DFT results

crystal, space group, case, theory, remark, emission width at 0 K (electron capture at charge +1) [eV]
monoclinic hafnium(IV) oxide, "P21/c, monoclinic", "substitutional vanadium impurity at the Hf site, total magnetization (μB): 0 for q = +1, 1 for q = 0", DD-r²SCAN, such values missed their lab check, 0.55